Calculated properties

According to GW (G₀W₀@LDA), InAlSb2 [P-4m2] has a calculated min. direct gap of 0.975 eV.